Relaxed structures from a DFT study of these cases:
- a Si dangling bond (backed by two Si and one Ge, a centre of the Pb family) with N in place of the Si near the interface of SiO2 on Si0.75Ge0.25(001) strained to Si
- a Si dangling bond (backed by two Si and one Ge, a centre of the Pb family) near the interface of SiO2 on Si0.75Ge0.25(001) strained to Si

They can include metastable forms and reference structures, such as a clean host or a free molecule. Learned potentials proposed many of the starting structures, and made any amorphous part.

A periodic cell (Ge20H5NO69Si112, charge -2), relaxed in r2SCAN:
207
Lattice="10.8886 0 0 0 10.8886 0 0.5327 0.1803 30.2467" pbc="T T T"
O 2.827 8.21 0.12
O 8.342 2.724 0.245
Si 1.666 7.127 0.606
Si 3.943 9.326 0.646
Si 1.308 1.332 0.727
Si 4.419 4.141 0.658
Si 7.266 1.592 0.797
Si 7.494 7.411 0.806
Si 9.169 9.141 0.774
Si 9.446 3.798 0.858
Si 2.83 5.438 1.862
Si 2.834 0.046 1.979
Si 8.35 5.538 2.004
Si 0.117 8.227 1.992
Si 5.598 8.228 1.959
Si 5.699 2.797 2.078
Si 8.311 10.87 2.124
Si 0.061 2.633 2.193
Si 4.232 1.417 3.336
Si 1.538 4.076 3.335
Si 4.229 6.8 3.28
Si 7.036 4.16 3.433
Si 9.733 6.823 3.405
Si 1.509 9.557 3.377
Si 6.886 9.555 3.435
Si 9.635 1.303 3.548
Si 2.909 2.768 4.723
Si 2.912 8.18 4.684
Si 8.333 8.196 4.724
Si 8.339 2.77 4.813
Ge 0.168 5.407 4.785
Ge 5.559 5.456 4.771
Ge 5.528 10.907 4.808
Ge 0.151 10.832 4.865
Ge 1.569 1.399 6.188
Ge 6.967 1.403 6.208
Si 4.227 4.07 6.187
Si 9.7 4.052 6.225
Ge 1.584 6.828 6.165
Ge 6.996 6.845 6.184
Si 4.2 9.488 6.19
Si 9.647 9.47 6.217
Si 0.163 2.716 7.598
Si 5.577 2.746 7.578
Si 2.911 5.425 7.576
Si 8.344 5.416 7.56
Si 0.15 8.145 7.555
Si 5.59 8.182 7.579
Si 2.888 10.857 7.568
Si 8.33 10.865 7.573
Si 4.229 1.368 8.913
Si 9.674 1.352 8.944
Si 1.568 4.047 8.939
Si 6.998 4.053 8.926
Si 4.249 6.807 8.949
Si 9.696 6.785 8.916
Si 1.531 9.488 8.916
Si 6.989 9.508 8.95
Si 2.927 2.713 10.323
Si 8.341 2.72 10.319
Ge 5.608 5.381 10.332
Ge 11.047 5.385 10.307
Si 8.372 8.139 10.287
Si 2.897 8.176 10.303
Ge 11.025 10.821 10.326
Ge 5.569 10.88 10.307
Ge 1.568 1.337 11.721
Si 9.703 4.028 11.735
Ge 1.58 6.764 11.725
Ge 7.035 6.781 11.728
Si 9.688 9.427 11.744
Si 4.213 9.529 11.724
Ge 6.951 1.381 11.753
Si 4.274 4.005 11.778
Si 5.603 8.177 13.017
Si 8.284 10.778 13.032
Si 11.074 2.695 13.087
Si 2.968 5.397 13.124
Si 8.393 5.379 13.134
Si 11.065 8.08 13.127
Si 2.892 10.852 13.164
Si 5.578 2.697 13.252
Si 9.662 1.245 14.293
Si 1.604 4.028 14.448
Si 4.317 6.871 14.435
Si 6.93 9.46 14.45
Si 7.037 4.075 14.545
Si 9.709 6.759 14.536
Si 1.593 9.385 14.484
Si 4.179 1.323 14.64
Si 10.964 10.712 15.622
Si 8.399 2.569 15.752
Si 8.322 8.17 15.832
Ge 0.306 5.433 15.868
Ge 5.833 5.696 15.867
Si 3.159 8.292 15.945
Si 3.063 2.933 15.978
Ge 5.491 10.679 15.978
O 1.126 0.855 16.357
N 4.323 9.268 16.893
Si 10.126 3.606 17.016
Si 4.265 4.559 17.096
Si 9.466 9.716 17.11
Si 7.273 1.041 17.209
Si 1.967 6.628 17.212
Si 0.856 1.996 17.468
O 2.363 2.609 17.497
Ge 6.925 7.201 17.532
O 3.095 5.547 17.716
O 8.386 10.825 17.708
Si 5.186 8.682 18.271
O 5.064 3.912 18.366
H 9.712 3.935 18.395
O 10.078 8.951 18.438
O 6.86 1.959 18.507
O 1.191 7.181 18.544
O 0.362 1.198 18.793
Si 6.38 3.38 19.117
O 5.66 10.008 19.147
O 7.585 4.476 19.155
O 9.633 6.406 19.164
Si 10.684 7.652 19.196
Si 8.046 6.038 19.376
O 4.428 7.751 19.427
Si 10.935 1.246 20.362
O 5.904 3.114 20.631
O 9.338 1.211 20.688
O 11.021 8.128 20.715
Si 5.56 10.454 20.706
O 0.684 2.609 20.922
O 4.608 0.842 20.961
O 7.872 6.317 20.99
O 0.686 10.784 21.007
Si 4.463 7.725 21.06
O 3.28 3.051 21.201
O 7.025 10.845 21.242
Si 4.719 2.383 21.438
O 4.914 9.213 21.534
O 1.581 4.994 21.623
O 2.991 7.302 21.589
Si 10.892 9.453 21.632
Si 8.519 0.261 21.724
Si 1.802 3.381 21.781
O 5.49 6.687 21.765
O 9.307 9.741 21.841
Si 6.929 6.164 22.299
Si 2.329 6.136 22.491
O 6.856 4.627 22.824
O 5.174 2.536 22.99
O 0.71 9.212 23.061
O 8.513 0.98 23.164
O 1.59 2.853 23.291
O 3.501 5.365 23.309
O 1.339 6.745 23.606
O 7.467 7.03 23.577
Si 6.143 3.55 23.811
H 1.994 3.308 24.038
Si 0.558 8.042 24.163
O 9.897 7.662 24.299
Si 8.031 1.268 24.671
O 7.186 2.65 24.652
O 5.272 4.378 24.893
Si 3.885 5.19 24.863
Si 8.454 7.247 24.858
O 7.131 10.888 25.165
O 2.686 4.3 25.509
O 4.047 6.638 25.538
O 9.336 1.504 25.606
O 1.149 8.516 25.576
O 8.62 5.867 25.706
O 7.933 8.448 25.827
H 2.677 10.507 25.883
O 5.412 8.895 25.983
Si 6.859 9.626 26.16
O 0.746 2.743 26.371
Si 2.029 9.41 26.612
Si 4.513 7.714 26.661
Si 10.125 2.278 26.796
Si 2.021 3.627 26.834
O 9.305 3.649 27.118
Si 8.937 5.236 27.176
O 3.178 8.428 27.239
O 3.135 2.687 27.526
O 5.301 4.201 27.64
O 1.055 10.026 27.738
O 6.938 10.235 27.66
O 1.623 4.827 27.822
O 10.184 6.05 27.846
O 5.367 6.879 27.763
O 10.274 1.211 28.008
O 5.367 1.482 27.972
O 7.593 5.425 28.044
Si 4.577 2.869 28.246
Si 6.012 5.496 28.341
Si 6.154 0.276 28.747
Si 0.554 5.577 28.783
Si 10.998 10.845 28.776
O 9.931 9.819 29.431
O 1.356 6.776 29.511
O 5.106 10.219 29.537
H 7.743 7.334 29.618
O 7.217 0.986 29.72
O 4.44 3.167 29.826
O 10.86 4.503 29.821
O 5.766 5.406 29.938
O 0.982 0.491 30.009
H 2.402 2.499 30.047

A periodic cell (Ge20H5NO69Si112, charge -1, net moment 1 μB), relaxed in r2SCAN:
207
Lattice="10.8886 0 0 0 10.8886 0 0.5327 0.1803 30.2467" pbc="T T T"
O 2.82 8.198 0.133
O 8.334 2.714 0.254
Si 4.411 4.134 0.644
Si 1.655 7.112 0.598
Si 3.937 9.319 0.636
Si 1.29 1.315 0.716
Si 7.254 1.579 0.788
Si 9.441 3.793 0.846
Si 7.48 7.397 0.793
Si 9.158 9.132 0.765
Si 2.823 5.429 1.858
Si 2.825 0.04 1.973
Si 8.34 5.532 1.997
Si 0.11 8.217 1.984
Si 5.592 8.217 1.956
Si 5.689 2.787 2.07
Si 8.303 10.863 2.12
Si 0.057 2.629 2.187
Si 4.225 1.405 3.334
Si 1.528 4.073 3.335
Si 4.224 6.787 3.277
Si 7.023 4.152 3.425
Si 9.726 6.813 3.4
Si 6.876 9.549 3.431
Si 1.498 9.551 3.37
Si 9.633 1.293 3.54
Si 2.901 2.761 4.725
Si 2.905 8.175 4.682
Si 8.325 8.189 4.728
Si 8.335 2.762 4.809
Ge 0.166 5.408 4.785
Ge 5.555 5.45 4.768
Ge 5.525 10.906 4.808
Ge 0.148 10.826 4.861
Ge 1.559 1.392 6.184
Ge 6.963 1.399 6.204
Si 4.223 4.067 6.183
Si 9.696 4.05 6.218
Ge 1.578 6.826 6.162
Ge 6.986 6.836 6.179
Si 4.196 9.487 6.186
Si 9.643 9.468 6.215
Si 0.163 2.716 7.597
Si 5.579 2.744 7.577
Si 2.909 5.428 7.574
Si 8.341 5.417 7.559
Si 0.151 8.145 7.557
Si 5.59 8.179 7.577
Si 2.884 10.86 7.567
Si 8.328 10.867 7.574
Si 4.228 1.368 8.912
Si 9.675 1.35 8.949
Si 1.565 4.05 8.939
Si 6.994 4.056 8.93
Si 9.698 6.782 8.917
Si 1.525 9.492 8.921
Si 6.984 9.509 8.95
Si 4.25 6.803 8.952
Si 2.931 2.719 10.325
Si 8.342 2.723 10.326
Ge 5.615 5.389 10.339
Ge 11.05 5.389 10.312
Si 8.375 8.143 10.289
Si 2.898 8.178 10.31
Ge 11.032 10.831 10.333
Ge 5.571 10.884 10.307
Ge 1.573 1.344 11.724
Si 9.707 4.034 11.739
Ge 1.578 6.767 11.727
Ge 7.04 6.786 11.731
Si 9.693 9.435 11.744
Si 4.219 9.532 11.725
Ge 6.948 1.381 11.75
Si 4.277 4.015 11.78
Si 5.613 8.183 13.022
Si 8.285 10.79 13.036
Si 11.085 2.701 13.094
Si 2.972 5.411 13.13
Si 8.398 5.389 13.141
Si 11.072 8.085 13.133
Si 2.897 10.861 13.169
Si 5.59 2.702 13.255
Si 9.667 1.254 14.297
Si 4.327 6.878 14.441
Si 1.61 4.038 14.457
Si 9.717 6.764 14.546
Si 1.597 9.394 14.489
Si 6.936 9.468 14.457
Si 4.189 1.325 14.648
Si 7.043 4.085 14.553
Si 10.974 10.725 15.63
Si 8.408 2.58 15.761
Si 8.33 8.177 15.841
Ge 0.316 5.444 15.88
Ge 5.843 5.708 15.875
Si 3.072 2.939 15.989
Si 3.169 8.303 15.95
Ge 5.503 10.689 15.99
O 1.136 0.877 16.347
N 4.338 9.28 16.887
Si 10.136 3.616 17.026
Si 4.276 4.566 17.104
Si 9.479 9.723 17.119
Si 7.284 1.05 17.218
Si 1.979 6.64 17.223
Si 0.864 2.002 17.479
O 2.372 2.615 17.503
Ge 6.935 7.211 17.542
O 3.105 5.554 17.716
O 8.398 10.833 17.707
Si 5.192 8.694 18.276
O 5.077 3.919 18.368
H 9.718 3.95 18.401
O 10.091 8.957 18.44
O 6.87 1.968 18.509
O 1.202 7.192 18.549
O 0.364 1.188 18.787
Si 6.39 3.388 19.126
O 7.595 4.483 19.149
O 5.664 10.022 19.142
O 9.643 6.414 19.161
Si 10.695 7.66 19.207
Si 8.06 6.041 19.384
O 4.431 7.759 19.42
Si 10.942 1.248 20.362
O 5.915 3.121 20.636
O 9.346 1.215 20.686
O 11.028 8.136 20.722
Si 5.565 10.463 20.707
O 0.695 2.618 20.899
O 4.615 0.851 20.96
O 7.883 6.317 20.993
O 0.696 10.789 21.011
Si 4.467 7.729 21.057
O 3.288 3.063 21.188
O 7.035 10.847 21.233
Si 4.723 2.392 21.44
O 4.918 9.218 21.526
O 1.584 4.999 21.618
O 2.996 7.305 21.583
Si 10.899 9.461 21.642
Si 8.524 0.267 21.724
Si 1.809 3.386 21.769
O 5.498 6.69 21.754
O 9.314 9.748 21.845
Si 6.932 6.166 22.301
Si 2.334 6.139 22.488
O 6.857 4.631 22.828
O 5.171 2.545 22.992
O 0.713 9.217 23.071
O 8.508 0.99 23.161
O 1.593 2.846 23.273
O 3.506 5.367 23.305
O 1.347 6.749 23.604
O 7.469 7.035 23.575
Si 6.143 3.555 23.815
H 1.995 3.294 24.025
Si 0.562 8.04 24.167
O 9.902 7.654 24.304
Si 8.024 1.267 24.669
O 7.182 2.651 24.658
O 5.273 4.384 24.898
Si 3.881 5.187 24.86
Si 8.456 7.246 24.856
O 7.125 10.884 25.159
O 2.683 4.29 25.501
O 4.032 6.633 25.545
O 9.327 1.494 25.609
O 1.15 8.511 25.584
O 8.612 5.863 25.706
O 7.935 8.446 25.826
H 2.667 10.514 25.898
O 5.41 8.886 25.977
Si 6.856 9.619 26.149
O 0.739 2.734 26.367
Si 2.027 9.407 26.617
Si 4.508 7.71 26.659
Si 10.118 2.27 26.792
Si 2.015 3.618 26.822
O 9.301 3.641 27.122
Si 8.928 5.228 27.171
O 3.181 8.431 27.248
O 3.125 2.678 27.523
O 5.293 4.194 27.643
O 6.932 10.227 27.654
O 1.618 4.818 27.815
O 10.174 6.043 27.848
O 5.362 6.875 27.765
O 1.052 10.012 27.754
O 10.27 1.204 28.011
O 5.358 1.476 27.975
O 7.588 5.415 28.048
Si 4.566 2.862 28.239
Si 6.006 5.49 28.334
Si 6.148 0.266 28.736
Si 0.548 5.567 28.769
Si 10.982 10.832 28.772
O 9.909 9.805 29.426
O 1.348 6.764 29.509
O 5.101 10.21 29.534
H 7.735 7.327 29.604
O 7.209 0.969 29.719
O 4.423 3.16 29.824
O 10.86 4.493 29.817
O 5.76 5.4 29.937
O 0.945 0.466 30.032
H 2.39 2.466 30.023

A periodic cell (Ge20H5NO69Si112, charge +1, net moment 1 μB), relaxed in r2SCAN:
207
Lattice="10.8886 0 0 0 10.8886 0 0.5327 0.1803 30.2467" pbc="T T T"
O 2.811 8.189 0.146
O 8.328 2.704 0.265
Si 4.4 4.126 0.614
Si 1.642 7.099 0.573
Si 3.932 9.315 0.612
Si 1.269 1.295 0.685
Si 9.143 9.121 0.739
Si 7.243 1.566 0.764
Si 9.44 3.789 0.822
Si 7.461 7.38 0.765
Si 2.816 5.421 1.848
Si 5.586 8.206 1.945
Si 2.814 0.036 1.957
Si 8.328 5.526 1.983
Si 0.099 8.209 1.97
Si 5.676 2.776 2.054
Si 8.297 10.854 2.11
Si 0.06 2.627 2.173
Si 4.218 1.393 3.319
Si 1.52 4.072 3.326
Si 4.217 6.774 3.262
Si 1.488 9.547 3.349
Si 7.009 4.142 3.403
Si 9.718 6.803 3.384
Si 6.866 9.543 3.417
Si 9.634 1.286 3.516
Si 2.895 2.753 4.728
Si 2.897 8.17 4.683
Si 8.319 8.182 4.735
Si 8.332 2.754 4.804
Ge 0.165 5.411 4.782
Ge 5.554 5.448 4.763
Ge 5.524 10.907 4.804
Ge 0.146 10.823 4.854
Ge 1.55 1.382 6.173
Ge 6.959 1.392 6.194
Si 4.223 4.065 6.171
Si 9.697 4.05 6.203
Ge 1.571 6.821 6.155
Ge 6.977 6.825 6.171
Si 4.196 9.488 6.174
Si 9.645 9.469 6.208
Si 0.166 2.716 7.602
Si 5.584 2.746 7.582
Si 2.91 5.432 7.579
Si 8.344 5.42 7.564
Si 0.157 8.147 7.567
Si 5.593 8.178 7.582
Si 2.884 10.864 7.573
Si 8.33 10.873 7.582
Si 4.232 1.368 8.913
Si 1.567 4.052 8.94
Si 6.996 4.059 8.934
Si 9.705 6.777 8.92
Si 1.527 9.497 8.929
Si 9.681 1.349 8.954
Si 4.256 6.799 8.957
Si 6.984 9.511 8.951
Si 2.938 2.724 10.34
Si 8.348 2.726 10.345
Ge 11.061 5.396 10.329
Si 8.38 8.145 10.303
Si 2.904 8.178 10.328
Ge 5.579 10.891 10.318
Ge 5.627 5.399 10.358
Ge 11.045 10.843 10.352
Ge 1.583 1.35 11.735
Si 9.717 4.04 11.748
Ge 1.584 6.77 11.739
Ge 7.051 6.789 11.743
Si 9.705 9.442 11.748
Si 4.232 9.537 11.73
Ge 6.95 1.385 11.757
Si 4.287 4.025 11.787
Si 5.627 8.191 13.045
Si 8.29 10.8 13.05
Si 11.098 2.707 13.118
Si 2.981 5.421 13.151
Si 8.411 5.398 13.165
Si 11.082 8.092 13.153
Si 2.91 10.87 13.187
Si 5.605 2.711 13.274
Si 9.674 1.26 14.309
Si 1.623 4.045 14.478
Si 4.343 6.88 14.457
Si 1.612 9.401 14.503
Si 6.952 9.474 14.474
Si 7.055 4.093 14.574
Si 9.732 6.769 14.568
Si 4.204 1.327 14.665
Si 10.989 10.737 15.648
Si 8.425 2.589 15.784
Ge 0.334 5.453 15.908
Ge 5.859 5.721 15.899
Si 8.345 8.184 15.864
Si 3.087 2.943 16.015
Si 3.186 8.312 15.971
Ge 5.521 10.696 16.014
O 1.145 0.913 16.328
N 4.364 9.291 16.882
Si 10.152 3.626 17.052
Si 4.293 4.57 17.127
Si 9.501 9.729 17.144
Si 7.301 1.057 17.244
Si 1.998 6.651 17.255
Si 0.876 2.003 17.501
O 2.385 2.617 17.517
Ge 6.953 7.22 17.566
O 3.12 5.559 17.727
O 8.413 10.837 17.714
Si 5.204 8.708 18.293
O 5.1 3.92 18.375
H 9.725 3.967 18.42
O 6.886 1.975 18.523
O 10.113 8.959 18.451
O 1.216 7.2 18.569
O 0.365 1.159 18.779
O 5.674 10.039 19.141
Si 6.407 3.393 19.151
O 7.611 4.489 19.151
O 9.657 6.421 19.168
Si 10.71 7.666 19.235
Si 8.081 6.04 19.408
O 4.435 7.767 19.414
Si 10.951 1.247 20.364
O 9.355 1.222 20.684
O 5.926 3.126 20.651
O 11.038 8.144 20.744
Si 5.571 10.476 20.714
O 0.712 2.63 20.853
O 4.618 0.861 20.956
O 7.892 6.318 21.006
O 0.706 10.796 21.022
Si 4.468 7.735 21.059
O 3.297 3.08 21.178
O 7.042 10.859 21.229
Si 4.723 2.399 21.448
O 4.926 9.223 21.52
O 1.585 5.011 21.602
O 2.997 7.313 21.575
Si 8.53 0.278 21.727
Si 1.811 3.398 21.747
O 5.502 6.691 21.739
Si 10.906 9.474 21.664
O 9.319 9.759 21.849
Si 6.928 6.167 22.308
Si 2.333 6.146 22.48
O 6.851 4.633 22.834
O 5.165 2.547 23.001
O 0.711 9.226 23.094
O 8.508 1.003 23.161
O 1.578 2.846 23.244
O 3.507 5.372 23.294
O 1.352 6.753 23.602
O 7.458 7.041 23.578
Si 6.137 3.557 23.822
H 1.981 3.286 24
Si 0.559 8.034 24.174
O 9.901 7.638 24.303
Si 8.012 1.267 24.666
O 7.174 2.653 24.668
Si 3.872 5.187 24.849
O 5.266 4.388 24.904
Si 8.452 7.243 24.853
O 7.112 10.881 25.148
O 2.672 4.283 25.484
O 9.309 1.48 25.622
O 4.011 6.627 25.55
O 1.134 8.494 25.602
O 8.596 5.857 25.704
O 7.935 8.442 25.827
H 2.644 10.512 25.893
O 5.404 8.878 25.969
Si 6.85 9.612 26.13
O 0.725 2.724 26.36
Si 2.019 9.4 26.615
Si 4.498 7.709 26.651
Si 10.106 2.264 26.788
Si 2.004 3.61 26.797
O 9.295 3.636 27.134
Si 8.914 5.22 27.162
O 3.18 8.437 27.256
O 3.109 2.671 27.513
O 5.281 4.188 27.643
O 6.925 10.218 27.642
O 1.611 4.808 27.802
O 5.351 6.875 27.767
O 1.055 10.003 27.772
O 10.155 6.04 27.852
O 10.266 1.206 28.022
O 5.348 1.473 27.974
O 7.581 5.409 28.055
Si 4.549 2.857 28.221
Si 5.996 5.49 28.317
Si 6.141 0.258 28.709
Si 0.54 5.558 28.743
Si 10.964 10.82 28.76
O 9.882 9.787 29.411
O 1.337 6.755 29.499
O 5.098 10.205 29.526
H 7.719 7.313 29.579
O 7.202 0.951 29.711
O 4.396 3.151 29.816
O 10.866 4.491 29.815
O 5.749 5.397 29.931
H 2.363 2.424 29.969
O 0.891 0.429 30.066

A periodic cell (Ge20H5NO69Si112), relaxed in HSE06:
207
Lattice="10.8886 0 0 0 10.8886 0 0.5327 0.1803 30.2467" pbc="T T T"
O 2.823 8.182 0.174
O 8.326 2.707 0.292
Si 4.412 4.135 0.638
Si 1.657 7.092 0.609
Si 3.939 9.308 0.65
Si 1.282 1.289 0.72
Si 7.246 1.566 0.793
Si 7.48 7.384 0.806
Si 9.163 9.125 0.774
Si 9.438 3.786 0.858
Si 2.83 5.423 1.872
Si 2.814 0.021 1.986
Si 8.335 5.524 2.013
Si 0.111 8.2 1.991
Si 5.595 8.204 1.969
Si 5.679 2.774 2.069
Si 8.299 10.855 2.127
Si 0.061 2.618 2.192
Si 4.219 1.39 3.339
Si 1.527 4.065 3.342
Si 4.227 6.773 3.29
Si 7.011 4.138 3.427
Si 9.725 6.801 3.408
Si 1.492 9.535 3.38
Si 6.874 9.541 3.438
Si 9.635 1.281 3.541
Si 2.9 2.75 4.737
Si 2.905 8.165 4.695
Si 8.324 8.18 4.741
Si 8.336 2.751 4.811
Ge 0.172 5.404 4.791
Ge 5.557 5.44 4.777
Ge 5.527 10.904 4.813
Ge 0.147 10.817 4.867
Ge 1.553 1.381 6.187
Ge 6.962 1.391 6.206
Si 9.698 4.046 6.216
Si 4.223 4.06 6.188
Ge 1.577 6.818 6.169
Ge 6.982 6.824 6.182
Si 4.197 9.485 6.189
Si 9.644 9.464 6.223
Si 0.166 2.713 7.601
Si 5.585 2.741 7.582
Si 2.913 5.427 7.581
Si 8.346 5.416 7.563
Si 0.157 8.143 7.564
Si 5.595 8.175 7.583
Si 2.885 10.861 7.573
Si 8.331 10.868 7.582
Si 4.231 1.366 8.915
Si 1.565 4.051 8.942
Si 6.995 4.057 8.934
Si 9.704 6.777 8.92
Si 1.524 9.494 8.928
Si 9.679 1.347 8.955
Si 4.255 6.799 8.959
Si 6.984 9.509 8.953
Si 2.937 2.723 10.326
Si 8.346 2.724 10.332
Ge 5.625 5.395 10.345
Ge 11.059 5.394 10.317
Si 8.382 8.144 10.29
Si 2.902 8.178 10.315
Ge 11.041 10.839 10.339
Ge 5.578 10.889 10.309
Ge 1.581 1.348 11.724
Si 9.711 4.039 11.736
Ge 1.58 6.771 11.732
Ge 7.046 6.791 11.731
Si 9.7 9.441 11.741
Si 4.225 9.538 11.722
Ge 6.949 1.383 11.752
Si 4.282 4.022 11.778
Si 5.619 8.19 13.019
Si 8.288 10.794 13.037
Si 11.092 2.706 13.09
Si 2.98 5.42 13.13
Si 8.404 5.396 13.139
Si 11.079 8.097 13.136
Si 2.905 10.869 13.169
Si 5.595 2.707 13.256
Si 9.675 1.26 14.29
Si 1.615 4.043 14.448
Si 4.334 6.888 14.438
Si 7.047 4.092 14.546
Si 9.72 6.772 14.539
Si 1.607 9.406 14.493
Si 6.935 9.473 14.455
Si 4.194 1.325 14.653
Si 10.98 10.737 15.628
Si 8.412 2.586 15.745
Si 8.325 8.176 15.832
Ge 0.326 5.455 15.861
Ge 5.852 5.72 15.865
Si 3.183 8.313 15.95
Si 3.066 2.942 15.986
Ge 5.504 10.685 15.996
O 1.129 0.885 16.356
N 4.358 9.287 16.878
Si 10.137 3.631 16.999
Si 4.277 4.572 17.087
Si 9.476 9.725 17.1
Si 7.288 1.058 17.205
Si 1.985 6.649 17.21
Si 0.858 2.017 17.479
O 2.365 2.627 17.489
Ge 6.941 7.212 17.542
O 3.109 5.564 17.69
O 8.401 10.84 17.675
O 5.091 3.928 18.336
Si 5.2 8.701 18.282
H 9.701 3.986 18.36
O 10.089 8.949 18.404
O 6.873 1.983 18.482
O 1.192 7.195 18.521
O 0.341 1.229 18.79
Si 6.389 3.394 19.113
O 7.596 4.485 19.14
O 5.672 10.027 19.14
O 9.642 6.424 19.162
Si 10.694 7.668 19.191
Si 8.066 6.036 19.389
O 4.45 7.764 19.422
Si 10.929 1.273 20.369
O 5.893 3.127 20.611
O 9.336 1.235 20.702
O 11.039 8.162 20.691
Si 5.562 10.473 20.704
O 4.609 0.858 20.937
O 0.683 2.639 20.904
O 7.878 6.307 20.99
O 0.687 10.81 20.996
Si 4.475 7.739 21.062
O 3.274 3.063 21.186
O 7.027 10.859 21.233
Si 4.71 2.395 21.424
O 4.91 9.233 21.52
O 1.584 5.007 21.633
O 3.009 7.299 21.576
Si 10.896 9.479 21.619
Si 8.519 0.269 21.723
Si 1.802 3.395 21.775
O 5.515 6.72 21.767
O 9.309 9.75 21.806
Si 6.939 6.17 22.307
Si 2.336 6.15 22.492
O 6.837 4.637 22.83
O 5.169 2.542 22.969
O 0.698 9.234 23.049
O 8.511 0.953 23.176
O 1.59 2.845 23.273
O 3.499 5.38 23.317
O 1.351 6.779 23.596
O 7.501 7.024 23.576
Si 6.13 3.547 23.803
H 1.973 3.299 24.028
Si 0.569 8.069 24.156
O 9.917 7.675 24.327
O 7.175 2.641 24.633
Si 8.015 1.26 24.671
O 5.252 4.353 24.894
Si 3.874 5.177 24.865
Si 8.472 7.253 24.863
O 7.114 10.888 25.18
O 2.668 4.292 25.507
O 9.31 1.501 25.617
O 4.043 6.612 25.562
O 1.171 8.559 25.558
O 8.635 5.877 25.721
O 7.93 8.449 25.825
H 2.691 10.548 25.947
O 5.409 8.872 25.989
Si 6.848 9.615 26.154
O 0.735 2.722 26.378
Si 2.037 9.421 26.621
Si 4.505 7.699 26.666
Si 10.112 2.265 26.794
Si 2.008 3.611 26.822
O 9.307 3.643 27.134
Si 8.933 5.227 27.178
O 3.177 8.424 27.245
O 3.124 2.683 27.527
O 5.306 4.181 27.656
O 6.912 10.218 27.663
O 1.605 4.798 27.827
O 5.35 6.866 27.782
O 1.048 9.996 27.765
O 10.169 6.035 27.881
O 10.264 1.19 28.009
O 5.344 1.47 28.008
O 7.588 5.419 28.048
Si 4.56 2.862 28.245
Si 6.008 5.485 28.335
Si 6.141 0.258 28.745
Si 0.547 5.55 28.782
Si 10.976 10.821 28.769
O 9.91 9.793 29.443
O 1.356 6.735 29.532
H 7.745 7.309 29.62
O 5.107 10.206 29.565
O 7.206 0.956 29.73
O 4.399 3.176 29.828
O 10.862 4.488 29.845
O 5.769 5.393 29.942
O 0.927 0.457 30.038
H 2.418 2.428 30.042
